DFT results

HSE06 gives Mg on Si's site next to Mg on Si's site in 4H-SiC [P63mc] (4H polytype, charge +1, spin 5/2, on the hexagonal site of Si and the quasi-cubic site of Si, about Cs symmetry, nucleus: C with 3 Si at 1.84 to 1.86 Å and 1 Mg at 2.11 Å, 3.46 Å from the atom with the most spin, mean of 2 alike) an isotropic ¹³C hyperfine coupling a of 7.80 MHz, an axial ¹³C hyperfine coupling b (A∥ = a + 2b) of 8.69 MHz, a net spin on the atom (in its Voronoi cell) of 0.463 electrons, a net s spin on the atom (in its PAW sphere) of 0.013 electrons and a net p spin on the atom (in its PAW sphere) of 0.253 electrons.